O vacancy near the interface of SiO2 on polar Al0.25Ga0.75N surfaces, 1.1 Å into the amorphous SiO2 from interface 2, the N face, (000-1), of Al0.25Ga0.75N against SiO2, total charge 0, reaction: Si-Si + H2O → Si-OH + H-Si by RPBE (remark: one path at one site in one model; the bonds that change differ from those named; an end point may not be fully relaxed; the path dips below its end; the reactants have a lower arrangement; not checked against measurements) -> reaction energy (final less initial state) 0.33 eV
an O vacancy near the interface of nitrided SiO2 on the polar faces of 4H-SiC, 2.3 Å into the amorphous SiO2 from interface 1, the Si face, (0001), of 4H-SiC against nitrided SiO2, total charge +1, reaction: Si-H-Si → Si-Si + H on a nearby anion by r2SCAN meta-GGA (remark: one path at one site in one model; the products have a lower arrangement; not checked against measurements) -> reaction energy (final less initial state) 1.55 eV